First-principles data

| compound | symmetry | case | theory | frequency below which heat is carried in 100 nm grains (50%) [cm-1] | frequency below which heat is carried in 100 nm grains (90%) [cm-1] |
|---|---|---|---|---|---|
| La₃YV₄O₁₆ | C222, no. 21 | 600 K | r2SCAN | 65 | 268 |
| SmMg₂H₇ | P4₁2₁2, no. 92 | 300 K | r2SCAN | 80 | 335 |
| CuCrSnS4 | Imma | at 600 K | r2SCAN | 54 | 143 |
| CuScS₂ | C2/m, no. 12 | 300 K | r2SCAN | 61 | 165 |
| Mg5SeS4 | I4/mmm | at 300 K | r2SCAN | 125 | 235 |
| delafossite CuCoO₂ | - | 300 K | r2SCAN+U | 203 | 335 |
| double perovskite NaGdMgWO₆ | - | 600 K | r2SCAN | 60 | 267 |
| Tl4ThTe4 | C2/m | at 300 K | r2SCAN+rVV10 | 18 | 104 |
| Ag3In2(PO4)3 | C2/c | at 300 K | r2SCAN | 82 | 357 |
| LiNO₃ | R3̄c, no. 167 | 300 K | r2SCAN | 108 | 200 |
| SrMg₅P₄ | P3̄m1, no. 164 | 300 K | r2SCAN | 94 | 274 |
| NiZr₂S₄ | Cm, no. 8 | 300 K | r2SCAN | 71 | 130 |
| In4Se3 | Pnnm | at 300 K | r2SCAN+rVV10 | 28 | 75 |
| Zr₂FeNiSb₂ | R3m, no. 160 | 600 K | r2SCAN | 108 | 168 |
| MgSnF₆ | R3̄, no. 148 | 600 K | r2SCAN | 73 | 224 |
| Mg4B2S6O25 | P-3 | at 600 K | r2SCAN | 62 | 263 |